Q: What does HSE06 hybrid DFT give for a missing Si atom close to the SiO$_2$/Si(110) heterointerface (4.7 Å into the Si from interface 1, at a site bonded to 4 Si) (remark: one site in one model)?
A: The total spin magnetization in charge state +2 is 0.00 Bohr magnetons and the shortest Si-Si distance across the vacancy in charge state +2 is 3.74 angstrom.

Task: estimate the HSE06 hybrid DFT result for an O vacancy near the interface of amorphous Al2O3 on amorphous SiO2 (1.4 Å into the amorphous SiO2 from interface 2, at a site bonded to 1 Al + 1 Si) (remark: one site in one model).
Answer: total spin magnetization in charge state +1 1 Bohr magnetons, shortest Si-Al internuclear distance across the vacancy with the defect in charge state +1 3.42 angstrom and Hirshfeld spin on the main spin-bearing atom, Si, q = +1 0.58 Bohr magnetons

Q: What does HSE06 hybrid DFT give for H interstitial near the amorphous HfO$_2$/amorphous InGaZn$_4$O$_7$ interface (site in a-HfO$_2$ at 2.7 Å from interface no. 1, bound to 1 O in the +1 state and to 1 Ga plus 1 Zn in the -1 state) (remark: one site in one model)?
A: The total spin magnetization in charge state +1 is 0.00 Bohr magnetons, the d(H–O), shortest bond of the H atom, q = +1 is 0.966 angstrom and the Q(H) from IAO analysis, charge state +1 is 0.37 e.

Q: What does HSE06 hybrid DFT give for interstitial H near the interface of SiO2 on Si0.5Ge0.5(001) strained to Si (8.4 Å into the Si0.5Ge0.5 from interface 1, bonded to 1 Ge + 1 Si at charge +1, bonded to 1 Si at charge -1) (remark: one site in one model)?
A: The total spin magnetization in charge state +1 is 0.00 Bohr magnetons, the d(H–Si), shortest bond of the H atom, q = +1 is 1.568 angstrom and the Q(H) from IAO analysis, charge state +1 is -0.12 e.

Task: estimate the HSE06 hybrid DFT result for H interstitial near the interface of coherent Si$_{0.5}$Ge$_{0.5}$ on Si(001) (interface 1, 7.4 Å into the Si$_{0.5}$Ge$_{0.5}$, charge-dependent bonding: 1 Ge + 1 Si (q = +1), 1 Si (q = -1)) (remark: one site in one model).
Answer: total spin magnetization in charge state 0 1 Bohr magnetons, d(H–Si), shortest bond of the H atom, q = 0 1.593 angstrom, Q(H) from IAO analysis, charge state 0 -0.10 e and Hirshfeld spin on the main spin-bearing atom, Ge, q = 0 0.21 Bohr magnetons

Q: What does HSE06 hybrid DFT give for substitutional NH$_2$ on the S site in a freestanding 2H-WS$_2$ monolayer (remark: such sites, shapes and spins missed their lab check)?
A: The spin magnetic moment per supercell, charge state +1 is 0.0 Bohr magnetons, the spin magnetic moment per supercell, charge state 0 is 1 Bohr magnetons and the spin magnetic moment per supercell, charge state -1 is 0.0 Bohr magnetons.

Task: estimate the HSE06 hybrid DFT result for V_O near the Al$_2$O$_3$/4H-SiC(0001) interface (0.8 Å into the amorphous Al2O3 from interface 1, the Si face, (0001), of 4H-SiC against Al2O3, at a site bonded to 1 Al + 1 Si) (remark: one site in one model).
Answer: total spin magnetization in charge state +2 0.00 Bohr magnetons and shortest Si-Al internuclear distance across the vacancy with the defect in charge state +2 3.98 angstrom

Q: What does HSE06 hybrid DFT give for O interstitial near the amorphous Al$_2$O$_3$/amorphous InGa$_3$Zn$_2$O$_8$ interface (0.9 Å into the amorphous InGa3Zn2O8 from interface 2, bonded to 1 Al + 1 Ga + 1 O at charge +2, bonded to 1 Ga + 1 In + 1 Zn at charge -2) (remark: one site in one model; the defect moves or rebonds away from this site; its depth differs with its charge)?
A: The total spin magnetization in charge state -1 is 1 Bohr magnetons, the d(O–Ga), shortest bond of the O atom, q = -1 is 1.887 angstrom, the Q(O) from IAO analysis, charge state -1 is -0.88 e and the Hirshfeld spin on the main spin-bearing atom, O, q = -1 is 0.48 Bohr magnetons.

Task: estimate the r2SCAN+rVV10 result for one Mo atom on free-standing monolayer 1H-MoS2 with Re in place of one Mo (at the lowest-energy site) (remark: a lower state that displaces an atom of the sheet isn't counted).
Answer: net spin moment 1 Bohr magnetons

Q: What does RPBE-D3(0) on r2SCAN+rVV10 geometries give for the system of one H atom and an unsupported 1H-WS$_2$ monolayer with one vacant S site in its upper face (at the TS for diffusion through the layer)?
A: The total magnetic moment is 1 Bohr magnetons.

Task: estimate the HSE06 hybrid DFT result for a Ge dangling bond (backed by two Ge and one O) with B in place of the Ge near the interface of Al2O3 on Ge(001) (0.8 Å into the Ge from interface 1, the upper (001) face of Ge against Al2O3) (remark: one site in one model; the defect moves or rebonds away from this site).
Answer: total spin magnetization in charge state -2 0.00 Bohr magnetons, d(B–O), shortest bond of the B atom, q = -2 1.287 angstrom and Q(B) from IAO analysis, charge state -2 0.09 e

Task: estimate the HSE06 hybrid DFT result for the O interstitial near the interfaces of a ZrO$_2$/SiO$_2$/Si(001) gate stack (3.2 Å into the amorphous ZrO2 from interface 3, the second interface of SiO2 with ZrO2, bonded to 3 Zr at charge -2) (remark: one site in one model).
Answer: total spin magnetization in charge state -2 0.00 Bohr magnetons, d(O–Zr), shortest bond of the O atom, q = -2 2.034 angstrom and Q(O) from IAO analysis, charge state -2 -0.83 e